Computed values

Task: estimate the r2SCAN+rVV10 result for one H2O molecule in amorphous hydrogenated silicon carbonitride (a-SiCN:H) containing 21 at.% hydrogen (Si₄₆N₃₂C₂₆H₂₈ model) (at one cell's bottleneck, in a ring of 8 Si, 4 C and 4 N atoms, centred 1.68 Å from the nearest atom of the undisturbed glass, closest contact H to N 1.52 Å) (remark: the glass is a bond-switching model; for the intact gas, which may also react with the glass).
Answer: length of the diffusive jump over the energy barrier 4.6 Å, max net atomic shift over the hop (glass atoms only) 0.3 Å, E_m of that single hop from its higher-energy site (coarser settings) 0.64 eV and hopping barrier for that one jump from its deeper minimum, using coarser settings 1.19 eV

Q: What does r2SCAN+rVV10 give for one H2O molecule in vitreous La₂Si₂O₇ (at one cell's bottleneck, in a ring of 2 La, 4 Si and 6 O atoms, centred 1.7 Å from the nearest atom of the undisturbed glass, closest contact H to O 1.52 Å) (remark: a learned potential made the glass; for the intact gas, which may also react with the glass; a lower path may be missing)?
A: The length of the diffusive jump over the energy barrier is 3.9 Å, the max net atomic shift over the hop (glass atoms only) is 1.1 Å, the E_m of that single hop from its higher-energy site (coarser settings) is 0.86 eV and the hopping barrier for that one jump from its deeper minimum, using coarser settings is 1.84 eV.

Q: What does r2SCAN+rVV10 give for one Kr atom in vitreous Nb₂O₅ (at one cell's bottleneck, in a ring of 5 Nb and 5 O atoms, centred 1.97 Å from the nearest atom of the undisturbed glass, closest contact Kr to O 2.53 Å) (remark: a learned potential made the glass; bonds of the glass change; one of the path's saddles is unconfirmed, so the barrier may be too low)?
A: The length of the diffusive jump over the energy barrier is 4.2 Å, the max net atomic shift over the hop (glass atoms only) is 1.4 Å, the E_m of that single hop from its higher-energy site (coarser settings) is 1.23 eV and the hopping barrier for that one jump from its deeper minimum, using coarser settings is 2.14 eV.